Simulation summary

1. HCOOH* dissociation to CHOH* + O* on CH<sub>3</sub>/Ru(0001) with 5.9 CH<sub>3</sub> species/nm², 1.02 nm² cell: r²SCAN+rVV10//rev-vdW-DF2 (remark: the same calculation in rev-vdW-DF2 missed its lab check on clean surfaces' barriers; any barrier to entering the layer is left out) energy of the activated complex relative to the reactant in the gas phase 0.08 eV
2. SiHCl<sub>3</sub>* dissociation to SiCl<sub>3</sub>* and H* on CH<sub>3</sub>-precovered (8.8 nm⁻²), Si-terminated C54-TiSi<sub>2</sub>(111), 1.36 nm² cell: rev-vdW-DF2 (remark: this method missed its lab check on clean surfaces' barriers; the barrier may be too high, as the path starts above the reactants' lowest state; the surface itself rearranges; the layer rearranges into a higher form than its reference, and a lower one may exist; may include a further rebuilding of the surface; a lower path, on which other bonds change too, may exist; the barrier may be too low, as DFT didn't follow the whole path) energy of the activated complex relative to the reactant in the gas phase 1.21 eV
3. the reaction CO* → C* + O* on Mo(110) precovered with 6.2 I per nm², 1.12 nm² cell: optB88-vdW//rev-vdW-DF2 (remark: the same calculation in rev-vdW-DF2 missed its lab check on clean surfaces' barriers; the barrier may be too high, as the path starts above the reactants' lowest state; any barrier to entering the layer is left out) energy of the activated complex relative to the reactant in the gas phase -0.40 eV
4. elementary step RhCl(PF3)2* + * → RhCl(PF3)* + PF3* on Rh(100): RPBE//rev-vdW-DF2 (remark: it probably has a faster way to split) energy of the activated complex relative to the reactant in the gas phase -2.03 eV
5. the reaction Mo((CH3)3CN)2(N(CH3)2)2* → Mo((CH3)3CN)2(N(CH3)2)* + N(CH3)2* on Si-terminated tetragonal MoSi2(112) precovered with 1.8 (CH3)3CN per nm², 1.65 nm² cell: r²SCAN+rVV10//rev-vdW-DF2 (remark: the same calculation in rev-vdW-DF2 missed its lab check on clean surfaces' barriers; the barrier may be far too high, as the path may not begin at the reactant's lowest pose; the surface itself rearranges; the layer rearranges into a higher form than its reference, and a lower one may exist) energy of the activated complex relative to the reactant in the gas phase -1.11 eV
6. the reaction Ni(EtCp)2* → Ni(EtCp)* + (EtCp)* on Ni/Si-terminated NiSi(111) precovered with 3.9 CH3 per nm², 1.54 nm² cell: r²SCAN+rVV10//rev-vdW-DF2 (remark: the same calculation in rev-vdW-DF2 missed its lab check on clean surfaces' barriers; a lower path may have been missed; any barrier to entering the layer is left out; DFT didn't follow the whole path) energy of the activated complex relative to the reactant in the gas phase -0.36 eV
7. Ir(CH<sub>2</sub>CHCH<sub>2</sub>)(CO)<sub>3</sub>* dissociation to Ir(CH<sub>2</sub>CHCH)(CO)<sub>3</sub>* + H* on NH/Ir(111) with 5.6 NH species/nm², 1.61 nm² cell: r²SCAN+rVV10//rev-vdW-DF2 (remark: the same calculation in rev-vdW-DF2 missed its lab check on clean surfaces' barriers; the layer has a lower arrangement that the search missed; the barrier may be far too high, as the path may not begin at the reactant's lowest pose; the layer rearranges into a higher form than its reference, and a lower one may exist; the search may have missed a lower arrangement of the layer) energy of the activated complex relative to the reactant in the gas phase -2.76 eV
8. reaction Ru(acac)2(CO)2* → Ru(acac)2(CO)* + CO* on Al-terminated RuAl(100) precovered with 11.2 H per nm², 1.61 nm² cell, acac: acetylacetonate: optB88-vdW//rev-vdW-DF2 (remark: the same calculation in rev-vdW-DF2 missed its lab check on clean surfaces' barriers; any barrier to entering the layer is left out) energy of the activated complex relative to the reactant in the gas phase -4.45 eV
9. H loss from SiH<sub>2</sub>I<sub>2</sub>* to give SiHI<sub>2</sub>* and H* on the Si-terminated (110) facet of Mo<sub>3</sub>Si already carrying 5.9 I adatoms per nm², 1.35 nm² cell: r²SCAN+rVV10//rev-vdW-DF2 (remark: the same calculation in rev-vdW-DF2 missed its lab check on clean surfaces' barriers; the layer rearranges into a higher form than its reference, and a lower one may exist; any barrier to entering the layer is left out) energy of the activated complex relative to the reactant in the gas phase 0.71 eV
10. dissociation of adsorbed SiCl<sub>2</sub>I<sub>2</sub> into adsorbed SiClI<sub>2</sub> and Cl on the Si/Ti-terminated Ti<sub>5</sub>Si<sub>3</sub>(0001) surface: r²SCAN+rVV10//rev-vdW-DF2 (remark: the same calculation in rev-vdW-DF2 missed its lab check; run without spin, with rev-vdW-DF2's change with spin added; the program warned about an electronic state; it probably has a faster way to split; only an estimate, as no saddle converged; a reactant or product has no intact minimum) energy of the activated complex relative to the reactant in the gas phase -2.88 eV
11. the reaction CoCp(CO)2* → Co(cyclo[CCHCHCHCH])(CO)2* + H* on Si-terminated CoSi2(111) precovered with 6.1 I per nm², 1.49 nm² cell: RPBE//rev-vdW-DF2 (remark: the layer rearranges into a higher form than its reference, and a lower one may exist; the search may have missed a lower arrangement of the layer) energy of the activated complex relative to the reactant in the gas phase 3.46 eV
12. the reaction SiH3N(CH3)2* → SiH2N(CH3)2* + H* on Ru/Si-terminated CsCl-type RuSi(110) precovered with 12.3 F per nm², 0.97 nm² cell: RPBE//rev-vdW-DF2 (remark: the layer has a lower arrangement that the search missed; the surface itself rearranges; counts from the reactant's rearranged layer; may include a further rebuilding of the surface; any barrier to entering the layer is left out) energy of the activated complex relative to the reactant in the gas phase 0.43 eV